Simulation summary

Compound  System  Theory  Remark  ν_min of the three Cl modes (host fixed) [cm⁻¹]  Middle of the three Cl normal-mode frequencies in a rigid host [cm⁻¹]  Highest of the three local vibrational mode (LVM) frequencies of Cl in the frozen host [cm⁻¹]
an extra Cl atom in amorphous Ta75Si25  in one cell, at the most stable site, with nearby atoms Ta 2.39, Ta 2.44, Ta 2.51, Ta 2.51, Ta 2.60, Ta 2.80 Å away  r²SCAN  a most stable site has a host atom moved to another place, and a lower one may have been missed; a learned potential made the glass  219  240  342